Simulation summary

Compound; Symmetry; Functional; Theoretical VBM–CBM gap [eV]
CeGd4N5; I4/m, #87; HSE; 0.00
CsBaPdO3; C2/m, #12; r²SCAN; 0.12
Tl2BaTcBr8; P2/m, #10; HSE; 1.79
BaPt2In5; Immm; r²SCAN; 0.00
Cr9FeB6; I4/m, #87; r²SCAN; 0.00
C16H22N4NiO10S2; P-1, #2; HSE; 3.70
Ba3Si5; Cmcm, #63; HSE; 0.00
RbMnPuSe3; P21/m; HSE; 2.10
LiLaEuS3; C2/m; HSE; 0.89
TlEuBr3; Cmcm, #63; HSE; 2.62
Mg3Ga2Br8; C2/m, #12; r²SCAN+rVV10; 3.53
Ti2VO5; Cmcm; HSE; 0.00
Ga2SeS2; Cc, #9; HSE; 2.21
Co3Al; Pmmn, #59; r²SCAN; 0.00
6H-Ba3InIr2O9; -; HSE; 0.00
CuMg6MnO8; P4/mmm; HSE; 0.00